Simulation summary

When carbon-doped c-BN (F-43m) (C on 3.12% of N sites, 2.7×10²¹ C atoms per cm³) (periodic array of neutral dopants, at the undoped r2SCAN lattice, site symmetry -43m, no spin-orbit coupling) is calculated with TASK on r²SCAN geometries (remark: not checked against measurements; another form is close in energy, and other methods may prefer it), the Fermi energy measured down from the top of the valence band in the dopant-free host with as many holes and a uniform neutralizing background is 0.327 eV.
When BAs:Mg (F-43m, [Mg] = 2.3×10²¹ cm⁻³, 6.25% of the B sublattice) (periodic array of neutral dopants, at the undoped r2SCAN lattice, no spin-orbit coupling) is calculated with DFT-r2SCAN (remark: not checked against measurements), the Fermi energy measured down from the top of the valence band in the dopant-free host with as many holes and a uniform neutralizing background is 0.593 eV.
When GaSb (F-43m) with Ca on 3.12% of the Ga sites (5.5×10²⁰ cm⁻³) (periodic array of neutral dopants, at the undoped r2SCAN+rVV10 lattice, site symmetry 3m, no spin-orbit coupling) is calculated with LAK on r²SCAN geometries (remark: not checked against measurements; another form is close in energy, and other methods may prefer it), the Fermi level position below the VBM in a rigid-band model of the undoped host with the same number of holes is 0.255 eV and the rigid-band density of states at the Fermi level of the undoped host at the same hole concentration is 3.4e+21 per eV per cm³.
When AlSb:Cd (F-43m, [Cd] = 1.1×10²¹ cm⁻³, 6.25% of the Al sublattice) (periodic array of neutral dopants, at the undoped r2SCAN+rVV10 lattice, no spin-orbit coupling) is calculated with HSE06 on r²SCAN geometries (remark: not checked against measurements), the Fermi energy measured down from the top of the valence band in the dopant-free host with as many holes and a uniform neutralizing background is 0.280 eV.
When Hf-doped 2H-MoSe2 (P63/mmc) with 4.17% of Mo sites substituted (6.7×10²⁰ cm⁻³) (bulk layered crystal, periodic array of neutral dopants, at the undoped r2SCAN+rVV10 lattice, no spin-orbit coupling) is calculated with r²SCAN on r²SCAN+rVV10 geometries (remark: not checked against measurements), the Fermi level position below the VBM in a rigid-band model of the undoped host with the same number of holes is 0.402 eV and the rigid-band density of states at the Fermi level of the undoped host at the same hole concentration is 8.7e+21 per eV per cm³.
We ran DFT-r2SCAN on beryllium-doped c-BN (F-43m) (Be on 3.12% of B sites, 2.7×10²¹ Be atoms per cm³) (periodic array of neutral dopants, at the undoped r2SCAN lattice, no spin-orbit coupling) (remark: not checked against measurements) and found that its Fermi level position below the VBM in a rigid-band model of the undoped host with the same number of holes is 0.320 eV and its rigid-band density of states at the Fermi level of the undoped host at the same hole concentration is 1.3e+22 per eV per cm³.
When Zn-doped γ-InSe (space group R3m), 2% Zn on the In sublattice, 3.4×10²⁰ cm⁻³ (bulk layered crystal, periodic array of neutral dopants, site beside 3 Se and 1 In (in its layer's lower half, along z), at the undoped r2SCAN+rVV10 lattice, site symmetry 3m, no spin-orbit coupling) is calculated with r²SCAN on r²SCAN+rVV10 geometries (remark: not checked against measurements; another form is close in energy, and other methods may prefer it), the Fermi energy measured down from the top of the valence band in the dopant-free host with as many holes and a uniform neutralizing background is 0.239 eV.
When Sb-doped 2H-MoS2 (P63/mmc) with 2.08% of S sites substituted (7.7×10²⁰ cm⁻³) (bulk layered crystal, periodic array of neutral dopants, at the undoped r2SCAN+rVV10 lattice, no spin-orbit coupling) is calculated with r²SCAN on r²SCAN+rVV10 geometries (remark: not checked against measurements), the Fermi energy measured down from the top of the valence band in the dopant-free host with as many holes and a uniform neutralizing background is 0.380 eV.
We ran DFT-r2SCAN on InSb (space group F-43m) doped with 4.5×10²⁰ cm⁻³ C occupying 3.12% of the Sb sublattice (periodic array of neutral dopants, at the undoped r2SCAN+rVV10 lattice, no spin-orbit coupling) (remark: not checked against measurements) and found that its Fermi energy measured down from the top of the valence band in the dopant-free host with as many holes and a uniform neutralizing background is 0.199 eV.
When Sb-doped 2H-MoTe2 (P63/mmc) with 2.08% of Te sites substituted (5.4×10²⁰ cm⁻³) (bulk layered crystal, periodic array of neutral dopants, at the undoped r2SCAN+rVV10 lattice, no spin-orbit coupling) is calculated with HSE06 on r²SCAN+rVV10 geometries (remark: not checked against measurements; the sampled k-points may miss some valleys), the Fermi level position below the valence band maximum is 0.099 eV and the EC − EF is 1.180 eV.
When CdTe (space group F-43m) doped with 2.3×10²⁰ cm⁻³ As occupying 1.56% of the Te sublattice (periodic array of neutral dopants, at the undoped r2SCAN+rVV10 lattice, no spin-orbit coupling) is calculated with TASK on r²SCAN geometries (remark: not checked against measurements), the Fermi level position below the valence band maximum is 0.074 eV and the EC − EF is 2.005 eV.
We ran DFT-r2SCAN on GaP (space group F-43m) doped with 7.7×10²⁰ cm⁻³ Zn occupying 3.12% of the Ga sublattice (periodic array of neutral dopants, at the undoped r2SCAN lattice, no spin-orbit coupling) (remark: not checked against measurements) and found that its Fermi level position below the valence band maximum is 0.208 eV and its EC − EF is 2.030 eV.
When InP (space group F-43m) doped with 6.1×10²⁰ cm⁻³ Ca occupying 3.12% of the In sublattice (periodic array of neutral dopants, at the undoped r2SCAN+rVV10 lattice, no spin-orbit coupling) is calculated with DFT-r2SCAN (remark: not checked against measurements), the Fermi level position below the valence band maximum is 0.146 eV and the EC − EF is 1.280 eV.
When GaSb (space group F-43m) doped with 5.5×10²⁰ cm⁻³ C occupying 3.12% of the Sb sublattice (periodic array of neutral dopants, at the undoped r2SCAN+rVV10 lattice, no spin-orbit coupling) is calculated with TASK on r²SCAN geometries (remark: not checked against measurements), the Fermi energy measured down from the top of the valence band in the dopant-free host with as many holes and a uniform neutralizing background is 0.272 eV.
We ran TASK on r²SCAN geometries on AlAs (F-43m) with Ge on 3.12% of the As sites (6.8×10²⁰ cm⁻³) (periodic array of neutral dopants, at the undoped r2SCAN lattice, no spin-orbit coupling) (remark: not checked against measurements) and found that its Fermi level position below the valence band maximum is 0.109 eV and its EC − EF is 2.387 eV.
When AlP (F-43m) with C on 3.12% of the P sites (7.6×10²⁰ cm⁻³) (periodic array of neutral dopants, at the undoped r2SCAN lattice, no spin-orbit coupling) is calculated with HSE06 on r²SCAN geometries (remark: not checked against measurements), the Fermi level position below the valence band maximum is 0.130 eV and the EC − EF is 2.380 eV.